Calculated properties

## polar o-ZrO₂ with 6.25% of the cations replaced by Al, placed by filling adjacent cation planes normal to its b axis in turn, and 1.56% of the O sites vacant for compensation, zero stress, Zr₃₀Al₂O₆₃ supercell, single domain, axis 1 ∥ long axis, axis 3 ∥ P (fluorite reference)
r²SCAN results
remark: not checked against measurements
elastic stiffness constant C11: 287 GPa
elastic stiffness constant C22: 379 GPa
elastic stiffness constant C33: 383 GPa
elastic stiffness constant C23: 128 GPa
elastic stiffness constant C13: 86 GPa
elastic stiffness constant C12: 119 GPa

## interstitial oxygen impurity at the asymmetric Σ75 (3 4̄ 0)/(2 1̄1 10) grain boundary with 52.2° misorientation in NiAl (CsCl structure), site ranked 128 of 141 by stability with a machine-learned interatomic potential (1 = most stable), 0.81 solute atoms/nm²
GGA-PBEsol results
remark: not checked against measurements; may depend on the cell's size
segregation energy E_seg referenced to the lowest-energy site in bulk NiAl (negative = favorable): -0.11 eV

## RuF₅/HCOOH thermal ALD process for Ru on Ru(0001), doses: 10 Pa for 2 s then 100 Pa for 10 s, with 5 s purges
a mean-field microkinetic model on rev-vdW-DF2 (worse than guessing on published processes) results
remark: this model missed its lab check; rests on which adsorbates are assumed to crowd each other; the film may be impure; by-products leave only because the model's crowding weakens their binding; near this end, the outcome rests on a by-product's vapour pressure, which is very unsure; near this end, growth may be false, as it's under a layer whose volatility is assumed
low-temperature edge of the ALD window for temperatures scanned from 50 to 400 °C: 125 °C

## elemental silicon-I, gold interstitial defect, q = +1, without phonon-carrier scattering
PBEsol (partly with r²SCAN force constants) + T-matrix and Boltzmann transport results
remark: the same calculation in r2SCAN missed its lab check on dopants that give free carriers; from a small supercell, whose images affect the defect strongly; rough, as an atom is too loosely held to be harmonic
lattice thermal conductivity at 300 K for a defect concentration of 1 × 10¹⁷ cm⁻³: 130 W/(m·K)
κ_lat(300 K) at a defect concentration of 1×10¹⁸ cm⁻³: 121 W/(m·K)
kL (300 K, defect conc. 1e19 cm⁻³): 93.7 W/(m·K)
lattice thermal conductivity κL (300 K, 1e20 defects/cm³): 43.5 W/(m·K)

## two-atom system of uncharged Mn and Pt in free space, state: lowest found, energy reference: free atoms
scalar-relativistic Hartree-Fock results
remark: not checked against measurements; lacks spin-orbit coupling, which matters here
interaction energy ΔE_int at 1 Å: 151.9 eV
interaction energy ΔE_int at 1.1 Å: 95.55 eV
interaction energy ΔE_int at 1.2 Å: 61.77 eV
interaction energy ΔE_int at 1.3 Å: 41.41 eV
interaction energy ΔE_int at 1.4 Å: 27.44 eV
interaction energy ΔE_int at 1.5 Å: 18.16 eV

## Si–N bond cleavage by aqueous HF₂⁻ in the silicon nitride cluster model Si(OH)₃-N(SiH₃)₂, associative alternative to the lowest reaction path identified, at 1 M etchant with 3 more explicit waters
DLPNO-CCSD(T)/CBS//B3LYP-D4 plus ωB97M-V/SMD solvation results
remark: this method missed its lab check; ωB97M-V's Si-N barriers are far below those from measured etch rates
largest free energy barrier at 25 °C measured from the reactants or any preceding minimum: 75.6 kJ mol⁻¹

## SiO₂ (amorphous, 4.1 surface OH per nm²), In atom (bonded to 3 C, and to O of the surface) of intact adsorbed InMe3, adsorption density 0.69 nm⁻²
PBEsol ΔSCF on r²SCAN+rVV10 geometries results
remark: not checked against measurements; one small patch, and a learned potential made the glass; the surface is metastable, as it has a lower form
binding-energy shift ΔEB of the In 3d5/2 peak from In with 3 C neighbours in trimethylindium vapour: -0.86 eV

## bare tungsten(110), reaction WCl5 → WCl4* + Cl* at a full inhibitor layer of (dimethylamino)trimethylsilane (bound by SiMe3(NMe2) → SiC5H14N* + ½ H2; 2.0 per nm²), less one molecule per cell,, in-plane cell area 1.48 nm², pressure of the gas 10 Pa
transition-state theory on rev-vdW-DF2//r²SCAN+rVV10 results
remark: not checked against measurements; from a constrained structure, not a true saddle; other bonds change too; with estimated vibrations
common logarithm of the rate coefficient for the reverse process (per second) at 400 °C: 7.6